Computed values

As2BaCaPt (space group Cmc21, no. 36) | PET-MAD, harmonic, on a structure that the potential relaxed and DFT didn't | lowest optical phonon at Γ (negative if imaginary) by a learned potential: 44 cm⁻¹ | highest phonon at Γ without the LO shift by a learned potential: 210 cm⁻¹ | lowest phonon among the waves that double the cell (negative if imaginary) by a learned potential: 29 cm⁻¹ | most imaginary phonon (negative, or 0 if there is none) by a learned potential: 0 cm⁻¹ | top of the phonon spectrum by a learned potential: 211 cm⁻¹ | mean phonon frequency by a learned potential: 126 cm⁻¹
TiAlAs2 (space group Pmn21) | PET-MAD, harmonic, on a structure that the potential relaxed and DFT didn't | lowest optical phonon at Γ (negative if imaginary) by a learned potential: 12 cm⁻¹ | highest phonon at Γ without the LO shift by a learned potential: 398 cm⁻¹ | lowest phonon among the waves that double the cell (negative if imaginary) by a learned potential: 5 cm⁻¹ | most imaginary phonon (negative, or 0 if there is none) by a learned potential: 0 cm⁻¹ | top of the phonon spectrum by a learned potential: 412 cm⁻¹ | mean phonon frequency by a learned potential: 214 cm⁻¹